cubic K2NaCaF6 in No. 225 (at 6 GPa) was studied in vdW-DF2, where its lowest optical phonon at the zone centre (negative if imaginary) equals -108.7 cm⁻¹. monoclinic B4N3P in No. 6 was studied in GGA-PBEsol, where its lowest optical phonon at the zone centre (negative if imaginary) equals 257.0 cm⁻¹, its mean electronic relative permittivity equals 6.841 and its long-wavelength refractive index (mean over directions) equals 2.616. Within r²SCAN, CdHg5S2Se4 in P1 (+1% biaxial strain in the (001) plane, other dimensions held) is found to have a lowest optical phonon at the zone centre (negative if imaginary) of 20.74 cm⁻¹. rhombohedral ordered Sn0.25Ge0.625Si0.125 in No. 160 was studied in PET-MAD-S 1.6 (machine-learned potential), where its lowest optical phonon at the zone centre (negative if imaginary) equals 33.53 cm⁻¹.